First-principles data

Calculations on the (11-20) surface of LaAlWO6 [P312] (10.1 Å film) with HSE06 hybrid DFT yield an ionization energy of 8.03 eV.
Calculations on the (11-20) surface of Y2PdAs2 [P63mc] (8.5 Å film) with r2SCAN meta-GGA yield an ionization energy of 3.83 eV.
Calculations on the InBiTe<sub>2</sub>(11-20) surface [R-3m, No. 166] (9.0 Å thick film) with r2SCAN meta-GGA yield an ionization energy of 4.24 eV.
With DFT (PBEsol), we obtain for the ScPb<sub>2</sub>BiO<sub>6</sub>(010) surface [P2<sub>1</sub>/c, No. 14] (8.8 Å thick film) an ionization energy of 5.68 eV.
With HSE06 hybrid DFT, we obtain for the InGa<sub>2</sub>P<sub>3</sub>(100) surface [C2, No. 5] (5.9 Å thick film) an ionization energy of 5.66 eV.
With MS1, we obtain for a sheet of SiBiTe3 [R-3] (2 layers) an ionization energy of 5.19 eV.
With DFT (PBEsol), we obtain for the (001) surface of ZrF4 [P21/c] (7.7 Å film) an ionization energy of 10.11 eV.
With HSE06 hybrid DFT, we obtain for the NiAs-type MgSe(11-20) surface (11.5 Å thick film) an ionization energy of 6.43 eV.
With rVV10, we obtain for an isolated sheet of TiP<sub>2</sub>S<sub>6</sub> [R3, No. 146] (1L) an ionization energy of 6.51 eV.
Calculations on the Ba<sub>2</sub>CrO<sub>3</sub>F(100) surface [P4/nmm, No. 129] (7.9 Å thick film) with HISS yield an ionization energy of 4.23 eV.
With HSE12, we obtain for the (010) surface of Mg2Zn2S3Te [Cm] (6.0 Å film) an ionization energy of 6.50 eV.
Calculations on the BaAlSnH(11-20) surface [P3m1, No. 156] (4.6 Å thick film) with vdW-DF-cx yield an ionization energy of 3.75 eV.